Computed values

Q: What does HSE12s+SOC give for a (100)-oriented surface of LaRhNiSnSb (space group P4/nmm) (8.8-Å-thick slab) (remark: doubtful: it includes the strain energy of another functional's geometry)?
A: The surface energy is 1.09 J/m².

Task: estimate the r²SCAN result for a (010)-oriented surface of Ba$_2$SrIn$_2$As$_4$ (space group C2/m) (6.5-Å-thick slab).
Answer: surface energy 0.64 J/m²

Task: estimate the rMS-RPBEl result for a (100)-oriented surface of Sc$_6$BiSe$_3$ (space group P2$_1$/m) (10.0-Å-thick slab) (remark: doubtful: it includes the strain energy of another functional's geometry).
Answer: surface energy 0.82 J/m²

Q: What does GGA-PBEsol give for a (100)-oriented surface of ScMnPt$_2$ (space group I4/mmm) (4.1-Å-thick slab)?
A: The surface energy is 1.78 J/m².

Task: estimate the GGA-PBEsol result for a (100)-oriented surface of BaCdBiF (space group P4/nmm) (4.6-Å-thick slab).
Answer: surface energy 0.47 J/m²

Q: What does HSE give for a (100)-oriented surface of Zr$_8$N$_3$O$_2$ (space group C2/m) (15.6-Å-thick slab) (remark: doubtful: it includes the strain energy of another functional's geometry)?
A: The surface energy is 1.81 J/m².

Task: estimate the rMS-RPBEl result for a (10$\bar{1}$1)-oriented surface of Hf$_2$CN$_4$ (space group P$\bar{3}$m1) (5.7-Å-thick slab) (remark: doubtful: it includes the strain energy of another functional's geometry).
Answer: surface energy 0.70 J/m²

Task: estimate the GGA-PBEsol result for the (010) surface of YRhGa (space group Pnma) (4.3 Å film).
Answer: surface energy 1.51 J/m²